[HSE06 on r²SCAN geometries] Mo interstitial in a-Y2O3, mean over cells' lowest sites (remark: not checked against measurements; a learned potential made the glass; charge or spin leaves the guest in some cells): transition level above valence band (+1/0) = 4.34 eV